Computed values

formula; system; method; shortest bond length from Ru to the ligand's phenolic O [Å]; longest bond length from Ru to the ligand's phenolic O [Å]; bond length from Ru to water [Å]
[Ru(C6H4O2)2(H2O)2]⁻ dissolved in water; "octahedral, doublet, ligand bound by 4 phenolic O; ligand, in any protonation state: catecholate"; B3LYP-D4/C-PCM with no outer waters; 1.989; 2.050; 2.165